Simulation summary

NbPO5 (C2/c)
functional: a fit to the RPA's screening (on r2SCAN's bands)
range-separation parameter μ: 1.40 Å⁻¹

high-pressure rhombohedral KClO₃
functional: a fit to the RPA's screening (on r2SCAN's bands)
range-separation parameter μ: 1.41 Å⁻¹